## C4H4N2O3 (P-1)
r²SCAN+D4 results
remark: doubtful
harmonic average of the effective mass of holes over crystal directions: 4.285 m_0

## O (C2/m), at 6 GPa
TASK results
remark: doubtful
harmonic average of the effective mass of holes over crystal directions: 2.106 m_0